First-principles data

[PBE] ordered Sc0.625Al0.25In0.125N (#35) (remark: doubtful: it includes the strain energy of another functional's geometry): ΔE_mix vs. Cmm2 Sc5Al3N8 and Cmm2 Sc5In3N8 = 35.68 meV/atom